Calculated properties

ThCN [C2/m], gap: G0W0, wavelength: 193, period: 100, width: 30, height: 150
functional: Meep, on r²SCAN with the gap of G0W0 from r²SCAN
extinction ratio of the wire-grid polarizer at 193 nm: 29.1 dB
WGP transmittance T at λ = 193 nm: 27 %

ordered NiTa₀.₂₅Nb₀.₇₅SbO₆ [P2], gap: HSE06, wavelength: 193, period: 100, width: 30, height: 150
functional: Meep, on r²SCAN+U with the gap of HSE06
extinction ratio of the wire-grid polarizer at 193 nm: 36.2 dB
WGP transmittance T at λ = 193 nm: 29 %

trirutile-type Ta₂NiO₆, gap: HSE06, wavelength: 193, period: 100, width: 30, height: 150
functional: an index that was given by hand
remark: with an index that was given by hand
extinction ratio of the wire-grid polarizer at 193 nm: 49.1 dB
WGP transmittance T at λ = 193 nm: 28 %
optical constant n of the film at a wavelength of 193 nm: 2.21
extinction coefficient k of the film at 193 nm: 1.13

lead molybdenum oxide (Pb₃MoO₆) [Cmc2₁]
functional: Meep, on r²SCAN with the gap of HSE06
extinction ratio of the wire-grid polarizer at 193 nm: 39.3 dB
WGP transmittance T at λ = 193 nm: 26 %

strontium gallium nitride (SrGa₂N₂) [R3̄m]
functional: Meep, on r²SCAN with the gap of HSE06
extinction ratio of the wire-grid polarizer at 193 nm: 30.8 dB
WGP transmittance T at λ = 193 nm: 26 %

iron gallium nitride (FeGaN₂) [Pna2₁]
functional: Meep, on r²SCAN with the gap of HSE06
extinction ratio of the wire-grid polarizer at 193 nm: 29.6 dB
WGP transmittance T at λ = 193 nm: 27 %

NaBi2TaO6 [Pa-3]
functional: Meep, on r²SCAN with the gap of HSE06
extinction ratio of the wire-grid polarizer at 193 nm: 35.6 dB
WGP transmittance T at λ = 193 nm: 24 %

Ga₃In₃TeSe₅Cl₆ [P1̄]
functional: Meep, on r²SCAN with the gap of HSE06
extinction ratio of the wire-grid polarizer at 193 nm: 41.5 dB
WGP transmittance T at λ = 193 nm: 29 %